crystal & symmetry & functional & bandgap calculated with G0W0 [eV] \\
\hline
orthorhombic barium mercury cadmium sulfide BaHg2CdS4 & I222 & G0W0 from r²SCAN & 2.65 \\
orthorhombic ordered NbO2Br0.5Cl0.5 & Pmn21 & G0W0 from r²SCAN & 3.50 \\
monoclinic As1 F9 Pb1 & C2/c & G0W0 from r²SCAN & 4.01 \\
orthorhombic indium orthovanadate & - & G0W0 from r²SCAN & 5.35 \\